Simulation summary

- GaKNa₂O₃ in Pnma, no. 62, (010) facet: r²SCAN surface energy per unit area 0.81 J/m^2
- SrSm2O4 in Fd-3m, (100) surface: r²SCAN surface energy per unit area 1.03 J/m^2
- orthorhombic lanthanum disulphide, (001) facet: r²SCAN surface energy per unit area 0.63 J/m^2
- Al₂Te₆Zn₃ in C2, no. 5, (041) facet: r2SCAN+rVV10 surface energy per unit area 0.54 J/m^2
- C₂Nb₂Ta in R-3m, no. 166, (01-15) facet: r²SCAN surface energy per unit area 2.12 J/m^2
- AgCd₇ in P-6m2, no. 187, (10-12) facet: PBEsol surface energy per unit area 0.66 J/m^2
- HfZr7 in P-6m2, (11-20) surface: r²SCAN surface energy per unit area 1.79 J/m^2
- La₂O₇Pd₂ in Fd-3m, no. 227, (331) facet: r2SCAN+rVV10 (remark: may be polar) surface energy per unit area 1.50 J/m^2
- rutile-type silicon(IV) oxide, (310) facet: r²SCAN surface energy per unit area 1.66 J/m^2 [experimental value: SiO2 (phase not stated): mean surface energy = 0.3 J/m²]
- wurtzite-derived cadmium germanium nitride, (010) facet: r2SCAN+rVV10 surface energy per unit area 1.85 J/m^2
- tetragonal Fe3B in I-4, (100) surface: r²SCAN surface energy per unit area 2.63 J/m^2
- In₄LiSr in Cmcm, no. 63, (112) facet: r²SCAN surface energy per unit area 0.56 J/m^2
- Ni7PtGe8 in P-1, (110) surface, no spin: r²SCAN surface energy per unit area 1.38 J/m^2
- NbRhSi in Pnma, no. 62, (111) facet: r²SCAN surface energy per unit area 2.70 J/m^2
- Ba2Hf7O16 in R-3, (11-23) surface: r²SCAN surface energy per unit area 0.89 J/m^2
- GaC₃NH₁₂ in R3m, no. 160, (12-32) facet: r2SCAN+rVV10 surface energy per unit area 0.20 J/m^2
- spinel magnesium thioindate, (100) facet: r2SCAN+rVV10 (remark: may be polar) surface energy per unit area 0.89 J/m^2
- Hf₂O in Pnnm, no. 58, (100) facet: r²SCAN surface energy per unit area 1.91 J/m^2
- Co₂Gd₂Zn in Immm, no. 71, (010) facet: r²SCAN surface energy per unit area 1.20 J/m^2
- Cd₂Na in P6/mmm, no. 191, (11-22) facet: PBEsol surface energy per unit area 0.46 J/m^2
- H₃NaNi₂O₁₀S₂ in C2/m, no. 12, (001) facet: r2SCAN+U (remark: may be polar) surface energy per unit area 1.76 J/m^2
- AsSbSe₃ in Pnma, no. 62, (102) facet: r2SCAN+rVV10 surface energy per unit area 0.24 J/m^2
- Nb₂O₉Sr₄ in P6₃/m, no. 176, (10-14) facet: r²SCAN surface energy per unit area 0.90 J/m^2
- Fe₃Si₂Zr in P6/mmm, no. 191, (30-31) facet: r²SCAN surface energy per unit area 2.29 J/m^2
- AgHg2GaS4 in Pmn21, (110) surface: r2SCAN+rVV10 surface energy per unit area 0.34 J/m^2
- DyCuOSe in P4/nmm, (103) surface: r2SCAN+rVV10 surface energy per unit area 1.02 J/m^2
- La₃NTe₃ in Pnma, no. 62, (102) facet: r²SCAN surface energy per unit area 0.36 J/m^2
- Co₃Pd₈ in C2/m, no. 12, (112) facet: r²SCAN surface energy per unit area 1.68 J/m^2
- RuZr₃ in I-42m, no. 121, (210) facet: r²SCAN surface energy per unit area 1.74 J/m^2
- Ag₃BiMg₂O₆ in R-3c, no. 167, (10-10) facet: r²SCAN surface energy per unit area 1.05 J/m^2
- HfAu in P4/nmm, (110) surface: r²SCAN surface energy per unit area 1.63 J/m^2
- B₆MgO₁₈Sr₆Zr in R-3, no. 148, (3-2-12) facet: r²SCAN (remark: may be polar) surface energy per unit area 1.19 J/m^2